Computed values

formula  symmetry  system  theory  result
Sc2AsTe  R-3m  -  HISS  density of states within about 0.4 eV of the Fermi energy 0.354 states/eV per atom
Pt4LiCu11  Ama2  far pair  r2SCAN meta-GGA  density of states within about 0.4 eV of the Fermi energy 0.419 states/eV per atom; E(pair) − E(isolated defects) 0.020 eV
SnZn3Pt4Ca2  P-4m2  neutral Zn monovacancy (8-fold site), simulation box of 30 atoms  r2SCAN meta-GGA  density of states within about 0.4 eV of the Fermi energy 0.334 states/eV per atom
Ag2RhF8  C2/m  -  HSE06 hybrid DFT  maximum atom-resolved spin moment 0.736 Bohr magnetons